Crystal  Space group  System  Method  Surface energy [J/m²]
Zr₂ZnAl(100)  #139  10.7 Å thick  r2SCAN+SOC  1.66